Formula & Symmetry & Case & Method & IP [eV] \\
\hline
EuMoO$_{4}$ (europium(II) molybdate) & I4$_{1}$/a & (001) surface, 5.8 Å thick film & DFT (PBEsol) & 3.68 \\